Calculations on Mg2MnGa3 (space group Cmcm) with DFT-r2SCAN (remark: metallic, and in good metals electrons carry most of the heat) yield a bulk over shear modulus of 1.52, a longitudinal sound speed of 4.81 km/s, a transverse sound speed of 2.85 km/s, a mean sound speed of 3.16 km/s, a Debye temperature of 366 K and a minimum lattice thermal conductivity of 0.89 W/(m K).
Calculations on Zr6CoPt2 (space group Amm2) with DFT-r2SCAN (remark: metallic, and in good metals electrons carry most of the heat) yield a bulk over shear modulus of 4.13, a longitudinal sound speed of 4.34 km/s, a transverse sound speed of 1.86 km/s, a mean sound speed of 2.10 km/s, a Debye temperature of 231 K and a minimum lattice thermal conductivity of 0.61 W/(m K).
Calculations on CuGa2AsSe2 (space group I-4m2) with DFT-r2SCAN yield a bulk over shear modulus of 1.95, a longitudinal sound speed of 4.66 km/s, a transverse sound speed of 2.57 km/s, a mean sound speed of 2.87 km/s, a Debye temperature of 304 K and a minimum lattice thermal conductivity of 0.69 W/(m K).
With r²SCAN+rVV10, we obtain for C9H11AlO2S (space group P-1) a bulk over shear modulus of 2.20, a longitudinal sound speed of 3.31 km/s, a transverse sound speed of 1.76 km/s, a mean sound speed of 1.97 km/s, a Debye temperature of 269 K and a minimum lattice thermal conductivity of 0.80 W/(m K).
With DFT-r2SCAN, we obtain for SrNiPdAs2 (space group I4/mmm) (remark: metallic, and in good metals electrons carry most of the heat) a bulk over shear modulus of 2.21, a longitudinal sound speed of 4.69 km/s, a transverse sound speed of 2.49 km/s, a mean sound speed of 2.78 km/s, a Debye temperature of 314 K and a minimum lattice thermal conductivity of 0.77 W/(m K).
With DFT-r2SCAN, we obtain for Sc5ZrIr4 (space group P4/mmm) (remark: metallic, and in good metals electrons carry most of the heat) a bulk over shear modulus of 2.12, a longitudinal sound speed of 4.60 km/s, a transverse sound speed of 2.48 km/s, a mean sound speed of 2.77 km/s, a Debye temperature of 314 K and a minimum lattice thermal conductivity of 0.77 W/(m K).
Calculations on LiYF4 (space group I41/a) with DFT-r2SCAN yield a bulk over shear modulus of 2.59, a longitudinal sound speed of 5.75 km/s, a transverse sound speed of 2.90 km/s, a mean sound speed of 3.26 km/s, a Debye temperature of 425 K and a minimum lattice thermal conductivity of 1.2 W/(m K).
Calculations on BiAu3O6 (space group C2/m) with DFT-r2SCAN yield a bulk over shear modulus of 3.17, a longitudinal sound speed of 3.84 km/s, a transverse sound speed of 1.81 km/s, a mean sound speed of 2.04 km/s, a Debye temperature of 248 K and a minimum lattice thermal conductivity of 0.70 W/(m K).
Calculations on Ba5LaSe6 (space group C2/m) with r²SCAN+rVV10 (remark: metallic, and in good metals electrons carry most of the heat) yield a bulk over shear modulus of 1.76, a longitudinal sound speed of 3.90 km/s, a transverse sound speed of 2.22 km/s, a mean sound speed of 2.47 km/s, a Debye temperature of 226 K and a minimum lattice thermal conductivity of 0.44 W/(m K).
With r²SCAN+U, we obtain for Sr2MnGaO5 (space group Ima2) a bulk over shear modulus of 2.03, a longitudinal sound speed of 6.30 km/s, a transverse sound speed of 3.44 km/s, a mean sound speed of 3.83 km/s, a Debye temperature of 481 K and a minimum lattice thermal conductivity of 1.3 W/(m K).
With DFT-r2SCAN, we obtain for BaPd3Rh4O12 (space group Im-3) (remark: metallic, and in good metals electrons carry most of the heat) a bulk over shear modulus of 2.70, a longitudinal sound speed of 6.49 km/s, a transverse sound speed of 3.23 km/s, a mean sound speed of 3.63 km/s, a Debye temperature of 486 K and a minimum lattice thermal conductivity of 1.5 W/(m K).
Calculations on AlTa3(PO4)6 (space group R3) with DFT-r2SCAN yield a bulk over shear modulus of 1.87, a longitudinal sound speed of 6.24 km/s, a transverse sound speed of 3.49 km/s, a mean sound speed of 3.88 km/s, a Debye temperature of 482 K and a minimum lattice thermal conductivity of 1.3 W/(m K).
With DFT-r2SCAN, we obtain for SrAu2O4 (space group I4_1/a) a bulk over shear modulus of 2.42, a longitudinal sound speed of 4.29 km/s, a transverse sound speed of 2.21 km/s, a mean sound speed of 2.48 km/s, a Debye temperature of 306 K and a minimum lattice thermal conductivity of 0.83 W/(m K).
Calculations on HfCoRu2B (space group P4/mmm) with DFT-r2SCAN (remark: metallic, and in good metals electrons carry most of the heat) yield a bulk over shear modulus of 1.73, a longitudinal sound speed of 5.98 km/s, a transverse sound speed of 3.42 km/s, a mean sound speed of 3.80 km/s, a Debye temperature of 481 K and a minimum lattice thermal conductivity of 1.3 W/(m K).
Calculations on Zr10BSb6 (space group P-31m) with DFT-r2SCAN (remark: metallic, and in good metals electrons carry most of the heat) yield a bulk over shear modulus of 1.94, a longitudinal sound speed of 5.19 km/s, a transverse sound speed of 2.87 km/s, a mean sound speed of 3.20 km/s, a Debye temperature of 344 K and a minimum lattice thermal conductivity of 0.79 W/(m K).
Calculations on InTe3 (space group Cmcm) with r²SCAN+rVV10 (remark: metallic, and in good metals electrons carry most of the heat) yield a bulk over shear modulus of 2.71, a longitudinal sound speed of 2.96 km/s, a transverse sound speed of 1.47 km/s, a mean sound speed of 1.65 km/s, a Debye temperature of 157 K and a minimum lattice thermal conductivity of 0.33 W/(m K).